| crystal | functional | remark | result |
|---|---|---|---|
| film of Ba2PbO4(101) on BaTiF6(11-20) | r2SCAN+rVV10 | - | work of separation per unit area 0.624 J m⁻²; minimum interfacial distance 2.44 Å; interface dipole potential step ΔV -0.786 eV |
| Fm-3m Al(100) on Pbcn FeAl3Si2(001) | r2SCAN+rVV10 | - | work of separation per unit area 2.09 J m⁻²; minimum interfacial distance 2.44 Å; contact potential difference Φ(Al) − Φ(FeAl3Si2) -0.316 eV |
| Im-3m Li(110) on I41md NbAs(101), fit 3 | r2SCAN+rVV10 | - | work of separation per unit area 2.47 J m⁻²; minimum interfacial distance 2.39 Å; contact potential difference Φ(Li) − Φ(NbAs) -2.16 eV |
| Mo3Zr on amorphous ZrO2 | r2SCAN with HSE06 band edges | a learned potential made the glass; doubtful | ΦBp 4.11 eV |